With revTPSS, we obtain for Sn3STe2 (space group P-3m1) a volume of 28.9 Å³/atom. Calculations on cubic SrF₂ ((001) plane strained biaxially by -2.4%) with PBE+D3(BJ) yield a theoretical band gap of 6.96 eV.